## Ge5Si2C (space group Cmm2)
r2SCAN results
remark: without LO-TO splitting
ω_max(Γ): 581 1/cm

## Ba2CaSe3 (space group P-3m1)
GLLB-SC results
calculated band gap E_g: 3.86 eV